a PbSnO3/K0.5Ag0.5Ta0.75Nb0.25O3 heterostructure (substrate: PbSnO3(001)) was studied in a dielectric-dependent hybrid+SOC (remark: this method failed a lab check: barrier for electrons), where its CBO (K0.5Ag0.5Ta0.75Nb0.25O3 − PbSnO3) equals -0.147 eV.
a LaOF(100)/BiScO3(010) heterostructure was studied in r²SCAN+rVV10 with HSE06 band edges, where its VBO (LaOF − BiScO3) equals -0.27 eV and its CBO (LaOF − BiScO3) equals 2.53 eV.
Within r²SCAN+rVV10, I4/m Hf5Te4(110) on P63/mmc LiNbO2(0001) (remark: this method failed a lab check: work of separation) is found to have a work of separation W_sep of 0.54 J/m².
Within hybrid DFT (HSE06), an AlSb(100)/CuAlTe2(001) heterostructure, lattice match 4 (remark: not checked against measurements) is found to have a VBO (AlSb − CuAlTe2) of -0.08 eV and a CBO (AlSb − CuAlTe2) of -0.64 eV.